Calculated properties

With hybrid DFT (HSE06), we obtain for BiAl₂S₄ (P4/nnc) a p-type Fermi surface complexity factor calculated with the HSE06 hybrid functional of 2.2, a HSE06 hole effective mass along the lightest direction of 0.88 m_e, a largest eigenvalue of the HSE06 hole effective mass tensor of 2.05 m_e, a HSE06 minimum direct VB1–VB2 splitting near the VBM of 0.00 eV, an assured valence-band Fermi surface complexity factor N_v*K* from HSE06 of 2.2 and an assured valence-band density of states effective mass at the HSE06 level of 2.29 m_e.
With hybrid DFT (HSE06), we obtain for wurtzite-derived Zn₃WN₄ a p-type Fermi surface complexity factor calculated with the HSE06 hybrid functional of 0.9, a HSE06 hole effective mass along the lightest direction of 1.12 m_e, a largest eigenvalue of the HSE06 hole effective mass tensor of 1.59 m_e, a HSE06 minimum direct VB1–VB2 splitting near the VBM of 0.44 eV, an assured valence-band Fermi surface complexity factor N_v*K* from HSE06 of 0.9 and an assured valence-band density of states effective mass at the HSE06 level of 1.27 m_e.
With hybrid DFT (HSE06), we obtain for YAl3N4 (Cm) a p-type Fermi surface complexity factor calculated with the HSE06 hybrid functional of 2.8, a HSE06 hole effective mass along the lightest direction of 1.45 m_e, a HSE06 minimum direct VB1–VB2 splitting near the VBM of 0.22 eV, an assured valence-band Fermi surface complexity factor N_v*K* from HSE06 of 2.8 and an assured valence-band density of states effective mass at the HSE06 level of 5.80 m_e.
Calculations on AgZnGaS₃ (Cm) with hybrid DFT (HSE06) yield a p-type Fermi surface complexity factor calculated with the HSE06 hybrid functional of 3.5, a HSE06 hole effective mass along the lightest direction of 0.39 m_e, a largest eigenvalue of the HSE06 hole effective mass tensor of 10.82 m_e, a HSE06 minimum direct VB1–VB2 splitting near the VBM of 0.52 eV, an assured valence-band Fermi surface complexity factor N_v*K* from HSE06 of 3.0 and an assured valence-band density of states effective mass at the HSE06 level of 2.00 m_e.
With hybrid DFT (HSE06), we obtain for zinc-blende ZnS (F-43m) a p-type Fermi surface complexity factor calculated with the HSE06 hybrid functional of 2.2, a HSE06 hole effective mass along the lightest direction of 0.87 m_e, a largest eigenvalue of the HSE06 hole effective mass tensor of 0.87 m_e, a HSE06 minimum direct VB1–VB2 splitting near the VBM of 0.00 eV, an assured valence-band Fermi surface complexity factor N_v*K* from HSE06 of 2.2 and an assured valence-band density of states effective mass at the HSE06 level of 1.49 m_e.
With hybrid DFT (HSE06), we obtain for K₂CuVS₄ (Fddd) a p-type Fermi surface complexity factor calculated with the HSE06 hybrid functional of 3.9, a HSE06 hole effective mass along the lightest direction of 0.78 m_e, a largest eigenvalue of the HSE06 hole effective mass tensor of 11.38 m_e, a HSE06 minimum direct VB1–VB2 splitting near the VBM of 0.00 eV, an assured valence-band Fermi surface complexity factor N_v*K* from HSE06 of 3.9 and an assured valence-band density of states effective mass at the HSE06 level of 4.36 m_e.
With hybrid DFT (HSE06), we obtain for InGeSe (R-3m) a p-type Fermi surface complexity factor calculated with the HSE06 hybrid functional of 2.6, a HSE06 hole effective mass along the lightest direction of 0.09 m_e, a largest eigenvalue of the HSE06 hole effective mass tensor of 1.11 m_e, a HSE06 minimum direct VB1–VB2 splitting near the VBM of 0.32 eV, an assured valence-band Fermi surface complexity factor N_v*K* from HSE06 of 2.6 and an assured valence-band density of states effective mass at the HSE06 level of 0.42 m_e.
With hybrid DFT (HSE06), we obtain for GaS₂ (P-1) a p-type Fermi surface complexity factor calculated with the HSE06 hybrid functional of 2.3, a HSE06 hole effective mass along the lightest direction of 1.76 m_e, a largest eigenvalue of the HSE06 hole effective mass tensor of 5.61 m_e, a HSE06 minimum direct VB1–VB2 splitting near the VBM of 1.53 eV, an assured valence-band Fermi surface complexity factor N_v*K* from HSE06 of 2.3 and an assured valence-band density of states effective mass at the HSE06 level of 4.08 m_e.
Calculations on CdZn₃O₄ (P3m1) with hybrid DFT (HSE06) yield a p-type Fermi surface complexity factor calculated with the HSE06 hybrid functional of 1.9, a HSE06 hole effective mass along the lightest direction of 1.84 m_e, a largest eigenvalue of the HSE06 hole effective mass tensor of 19.91 m_e, a HSE06 minimum direct VB1–VB2 splitting near the VBM of 0.00 eV, an assured valence-band Fermi surface complexity factor N_v*K* from HSE06 of 1.9 and an assured valence-band density of states effective mass at the HSE06 level of 4.07 m_e.
With hybrid DFT (HSE06), we obtain for Pb2ZrTiO6 (P4mm) a p-type Fermi surface complexity factor calculated with the HSE06 hybrid functional of 2.0, a HSE06 hole effective mass along the lightest direction of 0.49 m_e, a largest eigenvalue of the HSE06 hole effective mass tensor of 1.10 m_e, a HSE06 minimum direct VB1–VB2 splitting near the VBM of 0.01 eV, an assured valence-band Fermi surface complexity factor N_v*K* from HSE06 of 2.0 and an assured valence-band density of states effective mass at the HSE06 level of 0.97 m_e.
With hybrid DFT (HSE06), we obtain for RuSeS (P2₁3) a p-type Fermi surface complexity factor calculated with the HSE06 hybrid functional of 3.6, a HSE06 hole effective mass along the lightest direction of 2.27 m_e, a largest eigenvalue of the HSE06 hole effective mass tensor of 2.27 m_e, a HSE06 minimum direct VB1–VB2 splitting near the VBM of 0.03 eV, an assured valence-band Fermi surface complexity factor N_v*K* from HSE06 of 2.9 and an assured valence-band density of states effective mass at the HSE06 level of 4.22 m_e.
With hybrid DFT (HSE06), we obtain for BiGa₂S₄ (P4/nnc) a p-type Fermi surface complexity factor calculated with the HSE06 hybrid functional of 2.0, a HSE06 hole effective mass along the lightest direction of 1.87 m_e, a largest eigenvalue of the HSE06 hole effective mass tensor of 5.81 m_e, a HSE06 minimum direct VB1–VB2 splitting near the VBM of 0.00 eV, an assured valence-band Fermi surface complexity factor N_v*K* from HSE06 of 1.9 and an assured valence-band density of states effective mass at the HSE06 level of 3.68 m_e.
Calculations on In₂GeS₄ (C2/m) with hybrid DFT (HSE06) yield a p-type Fermi surface complexity factor calculated with the HSE06 hybrid functional of 5.3, a HSE06 hole effective mass along the lightest direction of 0.29 m_e, a largest eigenvalue of the HSE06 hole effective mass tensor of 2.64 m_e, a HSE06 minimum direct VB1–VB2 splitting near the VBM of 1.16 eV, an assured valence-band Fermi surface complexity factor N_v*K* from HSE06 of 1.9 and an assured valence-band density of states effective mass at the HSE06 level of 0.74 m_e.
Calculations on stannite-type CuZn₂GaSe₄ with hybrid DFT (HSE06) yield a p-type Fermi surface complexity factor calculated with the HSE06 hybrid functional of 1.0, a HSE06 hole effective mass along the lightest direction of 0.59 m_e, a largest eigenvalue of the HSE06 hole effective mass tensor of 0.76 m_e, a HSE06 minimum direct VB1–VB2 splitting near the VBM of 0.01 eV, an assured valence-band Fermi surface complexity factor N_v*K* from HSE06 of 1.0 and an assured valence-band density of states effective mass at the HSE06 level of 0.70 m_e.
Calculations on In₃VO₇ (Cmcm) with hybrid DFT (HSE06) yield a p-type Fermi surface complexity factor calculated with the HSE06 hybrid functional of 1.8, a HSE06 hole effective mass along the lightest direction of 1.15 m_e, a largest eigenvalue of the HSE06 hole effective mass tensor of 2.32 m_e, a HSE06 minimum direct VB1–VB2 splitting near the VBM of 0.00 eV, an assured valence-band Fermi surface complexity factor N_v*K* from HSE06 of 1.8 and an assured valence-band density of states effective mass at the HSE06 level of 2.31 m_e.
With hybrid DFT (HSE06), we obtain for InS (Pnnm) a p-type Fermi surface complexity factor calculated with the HSE06 hybrid functional of 2.3, a HSE06 hole effective mass along the lightest direction of 0.35 m_e, a largest eigenvalue of the HSE06 hole effective mass tensor of 1.18 m_e, a HSE06 minimum direct VB1–VB2 splitting near the VBM of 0.51 eV, an assured valence-band Fermi surface complexity factor N_v*K* from HSE06 of 2.3 and an assured valence-band density of states effective mass at the HSE06 level of 1.00 m_e.